Calculated properties

Within r2SCAN meta-GGA, a neutral magnesium interstitial (Mg_i) in Mg3Rh2RuSn3 (space group P-62m, hexagonal) (simulation box of 27 atoms) is found to have a displacement d_max of the most displaced host atom of 0.722 Å.

In12SeS3 (space group R-3m) was studied in HSE06 hybrid DFT, where its calculated bandgap equals 0.0 eV.